Calculated properties

DFT (r2SCAN) run on NbRhPt (Cmcm) finished: 450 nm reflectance = 54 %, 550 nm reflectance = 56 %, 633 nm reflectance = 60 %, 650 nm reflectance = 60 %
DFT (r2SCAN) run on In3 Sr2 Zn2 (Cmcm) finished: DOS at EF = 0.53 per eV per atom
DFT (r2SCAN) run on Ca6 Ni2 Sn1 (Immm), 119Sn Mössbauer effect finished: ⟨δ⟩ relative to CaSnO3 or SnO2 = 1.91 mm/s
r2SCAN shifted to the HSE06 gap run on MgRhPuO6 (P-31c) finished: theoretical onset–gap separation (E_onset − E_gap) = 0.14 eV, direct absorption onset at α = 10 μm⁻¹ = 2.07 eV, direct absorption coefficient at 589 nm = 13 per μm, ideal PCE at 0.5 μm absorber thickness (direct transitions only) = 21.8 %
DFT (r2SCAN) run on Cu2 Gd1 Nd1 O2 S2 (P4mm) finished: V/N = 15.9 Å³/atom
DFT (r2SCAN) run on BaAgMgF6 (C2/m) finished: distance between the nearest magnesium and fluorine atoms = 1.94 angstrom, distance between the nearest silver and fluorine atoms = 2.10 angstrom, distance between the nearest barium and fluorine atoms = 2.55 angstrom
hybrid DFT (HSE06) run on C3H5ClN2O (P21/c) finished: theoretical bandgap energy = 5.67 eV
DFT (r2SCAN) run on Y2Ir3AlSi4 (P-4m2) (remark: metallic, and in good metals electrons carry most of the heat) finished: ratio of bulk to shear moduli (K/G) = 3.33, vl = 5.14 km s⁻¹, transverse sound velocity = 2.38 km s⁻¹, Debye-averaged speed of sound = 2.68 km s⁻¹, Debye temperature = 312 K, minimum lattice thermal conductivity κ_min = 0.84 W/mK
DFT (r2SCAN) run on Al2 As3 K3 O12 (Pna21) finished: arsenic 4p occupation number per atom = 1.2, centroid of the occupied As 4p PDOS (E_VBM = 0) = -4.75 eV, oxygen 2p occupation number per atom = 5.1, centroid of the occupied O 2p PDOS (E_VBM = 0) = -2.46 eV
DFT (r2SCAN) run on Ca1 F6 Sn1 (P312) finished: ⟨q_Bader⟩(Ca) = 1.72 e, ⟨q_Bader⟩(Sn) = 2.86 e, ⟨q_Bader⟩(F) = -0.76 e
r2SCAN+rVV10 shifted to the HSE06 gap run on Hg1 K1 Se2 Tl1 (Pccm) finished: static index of refraction (electronic only) = 2.12, electronic dielectric constant = 4.50, refractive index at 589 nm = 2.28, static electronic birefringence = 0.115, birefringence at 589 nm = 0.111, direct absorption onset at α = 1 μm⁻¹ = 2.65 eV
r2SCAN+U run on O3 V1 Zn1 (Pnma) finished: formation energy relative to the convex hull = 73 meV/atom, crystallographic density Dx = 5.66 g/cm3
r2SCAN+rVV10 run on Eu3 I8 Sn1 (R-3m), 119Sn Mössbauer effect finished: Sn isomer shift δ (vs. CaSnO3 or SnO2) = 4.06 mm/s, quadrupole splitting (QS) at the Sn site = -0.10 mm/s, Vzz(Sn) = 1.24 ×10²¹ V/m², EFG asymmetry (Sn) = 0.00
DFT (r2SCAN) run on Cr2 Ge2 La2 N1 (C2/m) finished: ΔHf = -0.82 eV atom⁻¹
r2SCAN+rVV10 run on Ag1 As1 Ba1 (P63/mmc) finished: Vzz(Ba) = -1.78 ×10²¹ V/m², EFG asymmetry (Ba) = 0.00, absolute value of the nuclear quadrupole coupling constant of barium = 10.2 MHz, highest pure quadrupole resonance frequency of barium = 5.08 MHz, Vzz(Ag) = 20.5 ×10²¹ V/m², EFG asymmetry (Ag) = 0.00
r2SCAN+U+rVV10 run on Cl8 Cu1 Mn2 Rb1 (P-3) finished: Vzz(Rb) = 0.72 ×10²¹ V/m², EFG asymmetry (Rb) = 0.00, absolute value of the nuclear quadrupole coupling constant of rubidium = 2.34 MHz, highest pure quadrupole resonance frequency of rubidium = 1.17 MHz, Vzz(Cu) = -0.44 ×10²¹ V/m², EFG asymmetry (Cu) = 0.00
DFT (r2SCAN) run on As1 P3 Sc4 (Cmmm) finished: ΔHf = -1.66 eV atom⁻¹
r2SCAN+rVV10 run on C12H10N2S2Sn (P-1) finished: electron band mass = 5.30 m_e
hybrid DFT (HSE06) run on K4TlI5 (I4/m) finished: theoretical bandgap energy = 4.08 eV
DFT (r2SCAN) run on Sr2ScGeS5 (Cmc21) finished: distance between the nearest germanium and sulfur atoms = 2.25 angstrom, distance between the nearest scandium and sulfur atoms = 2.46 angstrom, distance between the nearest strontium and sulfur atoms = 3.01 angstrom
DFT (r2SCAN) run on MnAl5 (P6322) finished: V/N = 14.9 Å³/atom
DFT (r2SCAN) run on As1 Ba5 Si2 (I4/mcm) finished: arsenic 4p occupation number per atom = 4.9, arsenic 4p band centre (filled states only, Fermi level at zero) = -2.16 eV
DFT (r2SCAN) run on YIrP (I41md) finished: total DOS at the Fermi energy calculated with SOC = 0.48 per eV per atom, cohesive energy Ec including the spin-orbit interaction = 5.96 eV atom⁻¹
DFT (r2SCAN) run on Ag2 Al6 Pd1 (Immm) finished: shear modulus = 35.1 GPa, E = 94.4 GPa, Poisson's ratio ν = 0.34, crystallographic density Dx = 4.96 g/cm3, bulk modulus (K) = 101 GPa, Ranganathan–Ostoja-Starzewski anisotropy index = 0.52